First-principles data

1. pristine TiN (100) facet, surface Ti atom (bonded to 5 N, and to O of the adsorbate; 0.1 Å below the adsorbate-free surface's top heavy atom; one of 3 alike) beside intact adsorbed tricarbonyl(1,3-cyclohexadiene)ruthenium, coverage 0.86 per nm²: RPBE ΔSCF on r²SCAN+rVV10 geometries (remark: its lab check passed, but had no case like this; its calibration, in a metal, may not carry over) titanium 2p3/2 electron binding energy below the Fermi level after calibration against a single experimental peak 454.90 eV
2. pristine (001) facet of C54-type TiSi2, surface Ti atom (bonded to H and 8 Si, and to Si of the adsorbate; level with the adsorbate-free surface's top heavy atom) beside intact adsorbed trisilylamine, coverage 0.64 per nm²: r²SCAN ΔSCF on r²SCAN+rVV10 geometries (remark: its lab check passed, but had no case like this; the thin slab distorts; the surface is metastable, as it has a lower form; its calibration, in a metal, may not carry over; at best metastable, as a reacted form is lower; a bond of the surface opens) titanium 2p3/2 electron binding energy below the Fermi level after calibration against a single experimental peak 453.83 eV